crystal  symmetry  case  theory  remark  ionization potential [eV]  observed
chalcopyrite copper gallium diselenide(1 1 0) surface  -  4.0 Å film  DFT (LDA)  -  5.9  -
2H-silicon carbide(10-10) surface  P6_3mc  13.3 Å film, hydrogen-capped  HSE06@PBE  -  5.5  -
CdZnS2(11-20) surface  R3m  7.9 Å film  DFT-PBEsol  -  6.0  -
Cu2InAlO4(0 1 0) surface  C2/m  6.0 Å film  DFT (LDA)  -  5.0  -
CsKBr2(11-20) surface  R-3m  5.0 Å film  DFT-PBE  -  5.7  -
rock-salt aluminum nitride(0 0 1) surface  -  10.1 Å film  DFT-PBE  -  4.8  AlN (P63mc): ionisation energy = 9.5 eV (air-exposed epitaxial film, unchanged after sputter and anneal, synchrotron ARUPS)
Pt4SeS7  -  two-dimensional crystal  DFT-PBE  doubtful  6.3  -
AlB2P2As(11-20) surface  P3m1  6.7 Å film  DFT-PBEsol  -  5.0  -
MgZnF4(1 0 0) surface  Cmmm  6.7 Å film  HSE06@PBE  -  11.0  -
WSeTe  P-3m1  two-dimensional crystal, 1 layer  DFT (LDA)  doubtful  5.6  -
W3Se5S  -  two-dimensional crystal  DFT-PBE  doubtful  5.0  -
Mg4SeTe3  P3m1  (11-20) surface, 11.3 Å film  DFT-PBEsol  -  5.9  -
Sn3ZnO4  Pmm2  two-dimensional crystal, 2 layers  DFT (LDA)  doubtful  4.8  -
BiSbSeTe2  R3m  two-dimensional crystal, 1 layer  PBEsol+D3  doubtful  5.0  -
Re3Se4Cl  P-1  two-dimensional crystal, 1 layer  r²SCAN+rVV10  -  6.6  -
zinc telluride (ZnTe)  -  slab model of the (10-10) surface, about 11 Å thick, with Se for the outermost Te  DFT-PBE  -  5.4  -